1. the reaction WH2Cp2* + H* → WHCp2* + H2* on W(110): RPBE//rev-vdW-DF2 (remark: the barrier may be far too high, as the path may not begin at the reactant's lowest pose) activation energy relative to the separately adsorbed reactants 4.94 eV
2. the reaction Ru(acac)3* + H* → Ru(acac)2* + Hacac* on Ru(0001) precovered with 7.5 H per nm², 1.59 nm² cell, Hacac: acetylacetone (enol), acac: acetylacetonate: r²SCAN+rVV10//rev-vdW-DF2 (remark: the same calculation in rev-vdW-DF2 missed its lab check on clean surfaces' barriers; the barrier may be too low, as DFT didn't follow the whole path; DFT didn't follow the whole path) activation energy relative to the separately adsorbed reactants 1.30 eV
3. the reaction Mo(PhEt)2* + O* → Mo(cyclo[C(CHCH3)CHCHCHCHCH])(PhEt)* + OH* on Mo(110), PhEt: ethylbenzene: optB88-vdW//rev-vdW-DF2 (remark: the same calculation in rev-vdW-DF2 missed its lab check) activation energy relative to the separately adsorbed reactants 1.42 eV
4. reaction Rh(CH2CHCHCH2)(Cp)* + H* → Rh(CH2CHCHCH2)* + CpH* on Rh(111): optB88-vdW//rev-vdW-DF2 (remark: the same calculation in rev-vdW-DF2 missed its lab check; the saddle is only one stage's, and another may be higher; a lower path, on which other bonds change too, may exist; DFT didn't follow the whole path) activation energy relative to the separately adsorbed reactants 1.42 eV
5. TaNI3_ad + H_ad → TaNI2_ad + HI_ad on TaN(10-11) (ε phase, N-terminated): RPBE//rev-vdW-DF2 (remark: the barrier may be too low, as DFT didn't follow the whole path; the saddle is mainly another motion than the bond's breaking) activation energy relative to the separately adsorbed reactants 2.18 eV
6. elementary step Al(CH3)2Cl* + TaCl5* → Al(CH3)2Cl2* + TaCl4* on Al-terminated Al3Ta(110): r²SCAN+rVV10//rev-vdW-DF2 (remark: the same calculation in rev-vdW-DF2 missed its lab check; further bonds break past the saddle) activation energy relative to the separately adsorbed reactants 0.78 eV
7. the reaction Ir(CH2CHCH2)2* + O* → Ir(CH2CHCH2)* + CH2CH(CH2)O* on Ir(211): r²SCAN+rVV10//rev-vdW-DF2 (remark: the same calculation in rev-vdW-DF2 missed its lab check; only an estimate, as no saddle converged) activation energy relative to the separately adsorbed reactants 2.79 eV
8. reaction Co(tmeda)Cl2* + H* → Co(tmeda)Cl* + HCl* on Co/Si-terminated CoSi(100), tmeda: tetramethylethylenediamine: r²SCAN+rVV10//rev-vdW-DF2 (remark: the same calculation in rev-vdW-DF2 missed its lab check; the energy of spin polarization is rev-vdW-DF2's; the barrier may be far too high, as the path may not begin at the reactant's lowest pose; probably too high; only an estimate, as no saddle converged; the slab's lower magnetic state isn't used) activation energy relative to the separately adsorbed reactants 1.71 eV
9. *Al(N(CH3)2)3 + *RhCl3 → *Al(N(CH3)2)3Cl + *RhCl2 step over the Al–Rh-terminated RhAl (110) facet: rev-vdW-DF2 (remark: this method missed its lab check; only an estimate, as no saddle converged) activation energy relative to the separately adsorbed reactants 0.35 eV
10. reaction Cu(dmap)2* + O* → Cu(CH3N(CH3)CH2C(CH3)O)(dmap)* + OH* on Cu(111), dmap: 1-dimethylamino-2-propoxide: RPBE//rev-vdW-DF2 activation energy relative to the separately adsorbed reactants 0.86 eV
11. reaction Al(C2H5)3Cl* + Ti(N(CH3)2)2Cl* → Ti(N(CH3)2)2(C2H5)Cl* + Al(C2H5)2Cl* on Al-terminated Al3Ti(110): optB88-vdW//rev-vdW-DF2 (remark: the same calculation in rev-vdW-DF2 missed its lab check; only an estimate, as no saddle converged) activation energy relative to the separately adsorbed reactants 1.06 eV